First-principles data

[r2SCAN+rVV10//rev-vdW-DF2] Al(CH3)3 on Cl-precovered Ru(0001) (5.9 Cl/nm²), surface cell area 1.02 nm² (remark: the same calculation in rev-vdW-DF2 missed its lab check on clean surfaces; an adsorbed state may be short-lived): change in E_ads with respect to the pristine surface (positive = less strongly bound) = 0.86 eV